Computed values

intermetallic HfIrAl in Cmcm, #63 | r2SCAN meta-GGA | optical reflectivity R at 450 nm 41 % | optical reflectivity R at 550 nm 44 % | optical reflectivity R at 633 nm 47 % | optical reflectivity R at 650 nm 47 %
O₅Sb₅Sm₉ in P4/n, #85 | r2SCAN meta-GGA | optical reflectivity R at 450 nm 36 % | optical reflectivity R at 550 nm 37 % | optical reflectivity R at 633 nm 33 % | optical reflectivity R at 650 nm 32 %
LaPd₂Sb (lanthanum palladium antimonide) in R3̄m, #166 | r2SCAN meta-GGA | optical reflectivity R at 450 nm 33 % | optical reflectivity R at 550 nm 32 % | optical reflectivity R at 633 nm 48 % | optical reflectivity R at 650 nm 51 %
intermetallic CaY₃Ir₈ in R3m, #160 | r2SCAN meta-GGA | optical reflectivity R at 450 nm 67 % | optical reflectivity R at 550 nm 69 % | optical reflectivity R at 633 nm 70 % | optical reflectivity R at 650 nm 71 %
intermetallic CoNi₇ in P6̄m2, #187 | r2SCAN meta-GGA | optical reflectivity R at 450 nm 67 % | optical reflectivity R at 550 nm 71 % | optical reflectivity R at 633 nm 72 % | optical reflectivity R at 650 nm 72 %
intermetallic RhIr₂Ga₃ in P4/mmm, #123 | r2SCAN meta-GGA | optical reflectivity R at 450 nm 47 % | optical reflectivity R at 550 nm 46 % | optical reflectivity R at 633 nm 47 % | optical reflectivity R at 650 nm 48 %
BaZnGa in Imm2 | r2SCAN meta-GGA | optical reflectivity R at 450 nm 53 % | optical reflectivity R at 550 nm 56 % | optical reflectivity R at 633 nm 55 % | optical reflectivity R at 650 nm 55 %
intermetallic LuCdSn in I4/mmm, #139 | r2SCAN meta-GGA | optical reflectivity R at 450 nm 53 % | optical reflectivity R at 550 nm 53 % | optical reflectivity R at 633 nm 49 % | optical reflectivity R at 650 nm 48 %
Ca3ZnIn2 in Cmmm | r2SCAN meta-GGA | optical reflectivity R at 450 nm 56 % | optical reflectivity R at 550 nm 58 % | optical reflectivity R at 633 nm 59 % | optical reflectivity R at 650 nm 60 %
ordered Ba₀.₅Ca₂.₅Zn₂ in P4/mmm, #123 | r2SCAN meta-GGA | optical reflectivity R at 450 nm 55 % | optical reflectivity R at 550 nm 61 % | optical reflectivity R at 633 nm 57 % | optical reflectivity R at 650 nm 60 %
intermetallic IrPt₃Zn₄ in P4/mmm, #123 | r2SCAN meta-GGA | optical reflectivity R at 450 nm 51 % | optical reflectivity R at 550 nm 57 % | optical reflectivity R at 633 nm 63 % | optical reflectivity R at 650 nm 63 %
Sc2IrPtIn4 in Amm2 | r2SCAN meta-GGA | optical reflectivity R at 450 nm 53 % | optical reflectivity R at 550 nm 55 % | optical reflectivity R at 633 nm 57 % | optical reflectivity R at 650 nm 57 %
intermetallic Y₆Cu₅Ag in Cmmm, #65 | r2SCAN meta-GGA | optical reflectivity R at 450 nm 34 % | optical reflectivity R at 550 nm 38 % | optical reflectivity R at 633 nm 49 % | optical reflectivity R at 650 nm 54 %
intermetallic SrIn₂ in Imma, #74 | r2SCAN meta-GGA | optical reflectivity R at 450 nm 63 % | optical reflectivity R at 550 nm 63 % | optical reflectivity R at 633 nm 59 % | optical reflectivity R at 650 nm 59 %
intermetallic CoAl₃ in P4₂/mnm, #136 | r2SCAN meta-GGA | optical reflectivity R at 450 nm 47 % | optical reflectivity R at 550 nm 48 % | optical reflectivity R at 633 nm 46 % | optical reflectivity R at 650 nm 47 %
Ba₂SrLaO₄ (barium strontium lanthanum oxide) in P2/m, #10 | r2SCAN meta-GGA | optical reflectivity R at 450 nm 5 % | optical reflectivity R at 550 nm 2 % | optical reflectivity R at 633 nm 13 % | optical reflectivity R at 650 nm 20 %
Y6Te3SeS2 in C2/m | r2SCAN+rVV10 | optical reflectivity R at 450 nm 26 % | optical reflectivity R at 550 nm 43 % | optical reflectivity R at 633 nm 50 % | optical reflectivity R at 650 nm 50 %
Y₃Ag₂Si₄ (yttrium silver silicide) in C2/m, #12 | r2SCAN meta-GGA | optical reflectivity R at 450 nm 46 % | optical reflectivity R at 550 nm 49 % | optical reflectivity R at 633 nm 48 % | optical reflectivity R at 650 nm 48 %
Co₃NiSi₄ (cobalt nickel silicide) in R3, #146 | r2SCAN meta-GGA | optical reflectivity R at 450 nm 43 % | optical reflectivity R at 550 nm 47 % | optical reflectivity R at 633 nm 44 % | optical reflectivity R at 650 nm 44 %
intermetallic Mg₂Pd₃Ag in P4/mmm, #123 | r2SCAN meta-GGA | optical reflectivity R at 450 nm 55 % | optical reflectivity R at 550 nm 59 % | optical reflectivity R at 633 nm 66 % | optical reflectivity R at 650 nm 67 %
intermetallic Mg₂Pd₅Al in Pbam, #55 | r2SCAN meta-GGA | optical reflectivity R at 450 nm 58 % | optical reflectivity R at 550 nm 63 % | optical reflectivity R at 633 nm 68 % | optical reflectivity R at 650 nm 69 %
intermetallic IrPt₃Sn₄ in P2/m, #10 | r2SCAN meta-GGA | optical reflectivity R at 450 nm 51 % | optical reflectivity R at 550 nm 53 % | optical reflectivity R at 633 nm 57 % | optical reflectivity R at 650 nm 57 %
intermetallic LaZn₃Ga₂ in C2/m, #12 | r2SCAN meta-GGA | optical reflectivity R at 450 nm 60 % | optical reflectivity R at 550 nm 59 % | optical reflectivity R at 633 nm 59 % | optical reflectivity R at 650 nm 59 %
LaAl2Ge2 in P-3m1 | r2SCAN meta-GGA | optical reflectivity R at 450 nm 50 % | optical reflectivity R at 550 nm 45 % | optical reflectivity R at 633 nm 43 % | optical reflectivity R at 650 nm 43 %